First-principles data

We ran PBEsol on tetragonal yttrium osmium silver carbide (Y₂OsAgC) (P4/mmm) and found that its lowest zone-centre optic mode frequency (negative when imaginary) is 48.29 1/cm.

When cubic Ru-Pt-Cu-Al compound RuPtCuAl (F4̄3m) is calculated with r2SCAN (remark: without LO-TO splitting), the highest-frequency Γ mode without LO–TO splitting is 307 1/cm.

We ran LDA on ZrTiTe4 (P2/m) (remark: without LO-TO splitting) and found that its highest-frequency Γ mode without LO–TO splitting is 254 1/cm.

When LaTaNbIr2 (F222) is calculated with PBEsol, the DOS within ~0.4 eV of E_F is 0.647 states/eV per atom, the maximum zone-centre phonon frequency ω_max of the modelled cell is 255.9 1/cm and the formation energy referenced to the I4/mmm phases of LaTa₂Ir₂ and LaNb₂Ir₂ is 1.052 meV atom⁻¹.

When trigonal Hf-Ru compound Hf₂Ru (P3̄m1) is calculated with MACE-MPA-0 (machine-learned potential), the heat of formation is -0.37 eV atom⁻¹.

When trigonal Hf₆CNO (P312) (-4.5% uniaxial strain parallel to [11̄00]) is calculated with r2SCAN, the average strain perpendicular to the loading direction is 1.276 %.

When tetragonal titanium orthosilicate (I4̄) is calculated with WC (remark: doubtful), the hole eff. mass (directional harmonic avg.) is 1.525 m_e.

When HfGeO4 (I-4m2) is calculated with HSE06, the computed direct band gap is 5.199 eV.

When orthorhombic CsH₂I (Pmmn) is calculated with RPA@r2SCAN, the heat of formation is -0.94 eV atom⁻¹.

We ran HSE06 on orthorhombic AlB₂N₃ (Imm2) (ε = -1.5% along [010], all other strain components zero) and found that its computed energy gap is 4.54 eV.

When tetragonal barium gallium oxide (Ba₂GaO₄) (I4/mmm) is calculated with PBEsol, the intrinsic resistivity at 300 K is 72.0 μΩ-cm.

We ran r2SCAN on trigonal SrMg₂AsP (P3m1) (3/3 SL) and found that its orientation-averaged phonon thermal conductivity at room temperature is 6.004 W/m·K, its in-plane (⊥ c) lattice thermal conductivity at room temperature is 6.950 W/m·K, its lattice contribution to the c-axis thermal conductivity at room temperature is 4.112 W/m·K and its average lattice thermal conductivity of the isotopically pure crystal at room temperature is 6.081 W/m·K.